DFT results

F transfer from adsorbed SiFI to the Ni/Si-terminated NiSi(010) surface (unit cell with b < a < c) to give SiI* and F* by harmonic transition-state theory on RPBE//rev-vdW-DF2 (remark: a much lower path may exist) → 200 °C forward rate constant, log10(k/s⁻¹) 1.6, 300 °C forward rate constant, log10(k/s⁻¹) 3.5, 400 °C forward rate constant, log10(k/s⁻¹) 4.9, log10 of the reverse rate constant in s⁻¹ at 300 °C, per site at unit coverages 0.7
dissociation of adsorbed (CH₃)₃CN to adsorbed CH₃C(CH₃)N and CH₃ on N-terminated ε-TaN(101̄1) by harmonic transition-state theory on RPBE//rev-vdW-DF2 → 200 °C forward rate constant, log10(k/s⁻¹) 1.0, 300 °C forward rate constant, log10(k/s⁻¹) 3.1, 400 °C forward rate constant, log10(k/s⁻¹) 4.6, log10 of the reverse rate constant in s⁻¹ at 300 °C, per site at unit coverages -1.4
CH₃CHCH* → CH₃CCH* + H* on Al/Sc-terminated Al₃Sc(111) by harmonic transition-state theory on rev-vdW-DF2 (remark: this method missed its lab check on barriers) → 200 °C forward rate constant, log10(k/s⁻¹) 8.7, 300 °C forward rate constant, log10(k/s⁻¹) 9.3, 400 °C forward rate constant, log10(k/s⁻¹) 9.7, log10 of the reverse rate constant in s⁻¹ at 300 °C, per site at unit coverages 6.3
CHCCHCHCHC* dissociation to CCHCHCHC* + CH* over the Ru/Si-terminated CsCl-type RuSi(110) slab by harmonic transition-state theory on RPBE//rev-vdW-DF2 (remark: the barrier may be too low, as DFT didn't follow the whole path) → 200 °C forward rate constant, log10(k/s⁻¹) -4.4, 300 °C forward rate constant, log10(k/s⁻¹) -1.4, 400 °C forward rate constant, log10(k/s⁻¹) 0.8, log10 of the reverse rate constant in s⁻¹ at 300 °C, per site at unit coverages 5.3
surface reaction CCOH_ads → CCO_ads + H_ads on single-crystal Ru(0001) by harmonic transition-state theory on r2SCAN+rVV10//rev-vdW-DF2 (remark: the same calculation in rev-vdW-DF2 missed its lab check on barriers) → 200 °C forward rate constant, log10(k/s⁻¹) 3.1, 300 °C forward rate constant, log10(k/s⁻¹) 4.9, 400 °C forward rate constant, log10(k/s⁻¹) 6.2, log10 of the reverse rate constant in s⁻¹ at 300 °C, per site at unit coverages -2.2
dissociation of adsorbed HN(CH₃)₂ into adsorbed N(CH₃)₂ and H on Mo/N-terminated β-Mo₂N(001) by harmonic transition-state theory on rev-vdW-DF2 (remark: this method missed its lab check on barriers) → 200 °C forward rate constant, log10(k/s⁻¹) 4.8, 300 °C forward rate constant, log10(k/s⁻¹) 6.3, 400 °C forward rate constant, log10(k/s⁻¹) 7.3, log10 of the reverse rate constant in s⁻¹ at 300 °C, per site at unit coverages 4.1, log10 of the reaction probability per incident gas molecule at 300 °C 0.0
elementary step IrCl(CO)₃* + AlH₃* → Ir(CO)₃* + AlH₃Cl* on Al/Ir-terminated IrAl(110) by harmonic transition-state theory on rev-vdW-DF2 (remark: this method missed its lab check on barriers; a bond is so stretched that an adsorbate may be little more than its pieces; the path may rise further; the barrier may be far too high, as the path may not begin at the reactant's lowest pose; only an estimate, as no saddle converged) → log₁₀(k_1/s⁻¹), forward step, per site with θ = 1 for each adsorbed reactant, T = 200 °C 0.9, log₁₀(k_1/s⁻¹), forward step, per site with θ = 1 for each adsorbed reactant, T = 300 °C 2.9, log₁₀(k_1/s⁻¹), forward step, per site with θ = 1 for each adsorbed reactant, T = 400 °C 4.3, log10 of the reverse rate constant in s⁻¹ at 300 °C, per site at unit coverages -6.3
the reaction Rh(acac)(CO)2* + O* → Rh(CH3C(O)CHC(CH2)O)(CO)2* + OH* on Rh(211), acac: acetylacetonate by harmonic transition-state theory on optB88-vdW//rev-vdW-DF2 (remark: the same calculation in rev-vdW-DF2 missed its lab check on barriers) → log₁₀(k_1/s⁻¹), forward step, per site with θ = 1 for each adsorbed reactant, T = 200 °C -1.4, log₁₀(k_1/s⁻¹), forward step, per site with θ = 1 for each adsorbed reactant, T = 300 °C 1.0, log₁₀(k_1/s⁻¹), forward step, per site with θ = 1 for each adsorbed reactant, T = 400 °C 2.7, log10 of the reverse rate constant in s⁻¹ at 300 °C, per site at unit coverages -1.1
the reaction IrO(CH2CHCH2)* → IrO* + CH2CHCH2* on Ir(211) by harmonic transition-state theory on RPBE//rev-vdW-DF2 → 200 °C forward rate constant, log10(k/s⁻¹) 10.2, 300 °C forward rate constant, log10(k/s⁻¹) 10.7, 400 °C forward rate constant, log10(k/s⁻¹) 11.0, log10 of the reverse rate constant in s⁻¹ at 300 °C, per site at unit coverages -0.8
the reaction Al(CH3)3Cl* → Al(CH3)3* + Cl* on Al/Rh-terminated RhAl(110) by harmonic transition-state theory on optB88-vdW//rev-vdW-DF2 (remark: the same calculation in rev-vdW-DF2 missed its lab check on barriers; a pose with a barely broken bond is lower) → 200 °C forward rate constant, log10(k/s⁻¹) 11.1, 300 °C forward rate constant, log10(k/s⁻¹) 11.3, 400 °C forward rate constant, log10(k/s⁻¹) 11.5
AlH₂(N(CH₃)₂)(ads) → AlH(N(CH₃)₂)(ads) + H(ads) on Al₃Ti(110) (Al-terminated) by harmonic transition-state theory on optB88-vdW//rev-vdW-DF2 (remark: the same calculation in rev-vdW-DF2 missed its lab check on barriers) → 200 °C forward rate constant, log10(k/s⁻¹) 9.4, 300 °C forward rate constant, log10(k/s⁻¹) 10.1, 400 °C forward rate constant, log10(k/s⁻¹) 10.7, log10 of the reverse rate constant in s⁻¹ at 300 °C, per site at unit coverages 10.5, log10 of the reaction probability per incident gas molecule at 300 °C 0.0
the reaction Mo(CH2CHCH2)(Cp)* → Mo(Cp)* + CH2CHCH2* on Mo(111) by harmonic transition-state theory on RPBE//rev-vdW-DF2 (remark: the barrier may be too low, as DFT didn't follow the whole path) → 200 °C forward rate constant, log10(k/s⁻¹) 8.5, 300 °C forward rate constant, log10(k/s⁻¹) 9.2, 400 °C forward rate constant, log10(k/s⁻¹) 9.8, log10 of the reverse rate constant in s⁻¹ at 300 °C, per site at unit coverages 0.3